Simulation summary

r2SCAN meta-GGA run on Y3Cu3Ga8 (Immm) finished: Y 4d orbital occupancy per atom = 2.2, yttrium 4d band centre (filled states only, Fermi level at zero) = -2.81 eV, Cu 3d orbital occupancy per atom = 9.7, copper 3d band centre (filled states only, Fermi level at zero) = -3.64 eV, Ga 4s orbital occupancy per atom = 1.0, gallium 4s band centre (filled states only, Fermi level at zero) = -7.28 eV